First-principles data

| Crystal | System | Theory | Remark | Bader charge of Ir (ground state) [e] | Bader charge of Ir (with the core hole, counting its charge) [e] | Range of the initial-state Ir 4f7/2 shifts over the like atoms (highest less lowest) [eV] |
|---|---|---|---|---|---|---|
| bare Ir(111) | surface Ir atom (bonded to 9 Ir, and to Co of the adsorbate; level with the adsorbate-free surface's top heavy atom; one of 2 alike) beside intact adsorbed CoCp2, coverage 0.98 per nm² | r2SCAN on r2SCAN+rVV10 geometries | partly dissociated, with a bond stretched by over 18%; may be in another magnetic state | -0.14 | -0.29 | 0.15 |